Computed values

Formula, Case, Method, Ionisation energy [eV], experiment
wurtzite zinc sulphide, "(112̄0) slab, film thickness 9.5 Å", PBE, 6.18, ZnS (phase not stated): ionisation energy = 7.5 eV